Computed values

crystal, symmetry, case, functional, remark, net spin moment of the cell [μB], largest spin moment on one atom [μB]
Mo2S2SeTe, P3m1, "Al_Mo defect (site 4 of 4), 1 in 12", r2SCAN+rVV10, doubtful, 0.125, 0.147
BiSbSTe2, -, "As_Te defect (next to 3 Sb) in a sheet, 12.5% As", PBE, "doubtful: the k-mesh, or the interpolation on it, may be too coarse", 0.999, 0.210